An yttrium-for-hafnium substitution next to an aluminum-for-hafnium substitution in monoclinic HfO2 [P2_1/c] (charge -1, spin 1/2, about C1 symmetry, nucleus: O with 3 Hf at 2.10 to 2.15 Å and 1 O at 2.17 Å, 2.17 Å from the atom with the most spin) was studied in DD-PBE0 on HSE06 geometries (remark: this charge is never the stable one), where its a_iso(¹⁷O) equals -68.5 MHz, its ¹⁷O anisotropic HFCC A_aniso (A∥ = A_iso + 2A_aniso) equals -70.8 MHz, its quadrupolar coupling constant χ of oxygen-17 equals -6.07 MHz and its net unpaired spin inside the atomic Voronoi polyhedron equals 0.429 electrons. Within PBEsol on HSE06 geometries, N on O's site next to interstitial H in theta-Al2O3 [C2/m] (charge +1, spin 1/2, on the O site with 3 Al at a mean 1.79 Å, about C1 symmetry, nucleus: O with 3 Al at 1.75 to 1.87 Å, 2.9 Å from the atom with the most spin) (remark: this charge is never the stable one) is found to have an a_iso(¹⁷O) of -1.97 MHz, a ¹⁷O anisotropic HFCC A_aniso (A∥ = A_iso + 2A_aniso) of -4.80 MHz, a quadrupolar coupling constant χ of oxygen-17 of 3.37 MHz and a net unpaired spin inside the atomic Voronoi polyhedron of 0.029 electrons.